Calculated properties

Task: estimate the DFT-PBEsol result for cubic NbRhV4 (F-43m).
Answer: density of states N(E) averaged over approximately EF ± 0.2 eV 1.255 states/eV per atom